Crystal	Case	Functional	Remark	Segregation energy at the most stable site, relative to a substitutional site in bulk Mo (negative = favorable segregation) [eV]
Mg at the Σ3 (111)[1-10] symmetric tilt grain boundary of bcc Mo	1 solute atom per 0.69 nm²	RPBE	the same calculation in r2SCAN missed its lab check	-0.57